Formula & Space group & Case & Theory & Remark & Result \\
\hline
amorphous In-Zn oxide (In:Zn = 1:2) & - & Zn atom (bonded to 4 O; 3.01 Å from the defect) at interstitial H (charge -1; as a hydroxyl; nearest metals Zn at 2.2 Å, Zn at 2.2 Å, Zn at 2.6 Å, In at 2.7 Å and In at 2.9 Å) & HSE06 on r2SCAN geometries & such values missed their lab check; a learned potential made the glass; it may ionize in a larger cell; metals trap two of the electrons, and in HSE06 such forms are almost never as stable as charge +1 & C_Q(⁶⁷Zn) -13.4 MHz \\
HfZrO4 & P21 & Re on Zr's site, an ordered alloy & DD-RSH-CAM & a further charge may be stable & most positive thermodynamically stable charge state 3 e; lowest stable net charge -5 e \\